formula & system & functional & remark & log10 of the upper-bound first-order rate constant (s⁻¹) at 300 °C under 100 Pa of N$_2$ \\
\hline
the gas-phase reaction Al(MeCp) → Al + MeCp & - & a collision-limit estimate on CCSD(T)//PBE0-D3(BJ) with Lindemann falloff & not checked against measurements & -17.0 \\
gas-phase reaction Al(hfac)I2 → AlI2 + hfac & hfac: hexafluoroacetylacetonate & a collision-limit estimate on r2SCAN-D4//PBE0-D3(BJ) with Lindemann falloff & not checked against measurements & -27.1 \\
gas-phase reaction Ru(acac)3 → Ru(acac)2(CH3) + CH3C(O)CHCO & acac: acetylacetonate & transition-state theory on PBE0-D3(BJ)//ωB97M-V with Lindemann falloff & the same calculation in ωB97M-V missed its lab check on main-group rates; a bond opens before this saddle, over an unknown barrier & -8.2 \\
gas-phase reaction MoOBr → MoBr + O & - & a collision-limit estimate on PBE0-D3(BJ) with Lindemann falloff & not checked against measurements & -41.9 \\
gas-phase reaction MoOI4 → MoOI3 + I & - & a collision-limit estimate on ωB97M-V//PBE0-D3(BJ) with Lindemann falloff & not checked against measurements; spin-contaminated & 6.2 \\
gas-phase reaction BH2OC(CH3)(CHC(CH3)(O)) → BHOC(CH3)(CHC(CH3)(O)) + H & - & a collision-limit estimate on r2SCAN-D4//PBE0-D3(BJ) with Lindemann falloff & not checked against measurements & -4.9 \\
gas-phase reaction CH3F → CH3 + F & - & a collision-limit estimate on r2SCAN-D4//PBE0-D3(BJ) with Lindemann falloff & not checked against measurements & -26.7 \\
gas-phase reaction AlBr2Cl → AlBr2 + Cl & - & a collision-limit estimate on ωB97M(2)//PBE0-D3(BJ) with Lindemann falloff & not checked against measurements & -29.1 \\